Q: What does r²SCAN give for InAl2P3 in P3m1?
A: The hole eff. mass (directional harmonic avg.) is 0.328 m_0.